Q: What does DFT-PBE give for a neutral vacant Ge site (Va(Ge)) (next to 4 Ge) in ordered Si0.5Ge0.5 (P3m1, no. 156) (24-atom supercell) (remark: doubtful)?
A: The total magnetization of the cell is 0.222 μ_B and the maximum site-projected spin moment is 0.040 μ_B.

Q: What does DFT-PBE give for a Cu-for-Al substitution (Cu(Al)) in Al3Ir (P6_3/mmc, no. 194) (site fraction 1/36)?
A: The lattice parameter a is 5.451 Å, the cell length c is 4.535 Å, the ⟨d_NN⟩ (dopant site, 12-fold coordination) is 2.719 Å and the relative variation of the volume per atom is -0.285 %.